| formula | space group | method | remark | ΔH_f [eV per atom] |
|---|---|---|---|---|
| orthorhombic ZrSi3CGe3 | Amm2, No. 38 | mBEEF | doubtful: the cell isn't fully relaxed | 0.24 |